DFT (LDA) gives chalcopyrite silver gallium diselenide (space group I-42d) (-3.6% equibiaxial strain in (001)) a strain energy of 11.78 meV/atom and an average of the two in-plane principal stresses (tension taken as positive) of -2.238 GPa.
HSE06@PBE predicts that B6N5P (space group R32) (at 2 GPa) has a computed minimum direct band gap of 2.747 eV.